crystal	method	remark	energy of dissociation at 0 K [eV]
breakup of the free negative ion TaHCl$_3$⁻ into TaHCl$_2$⁻ and Cl fragments	ωB97M-V//ωB97X-D3(BJ)	not checked against measurements; a ground state's spin is unsure	5.23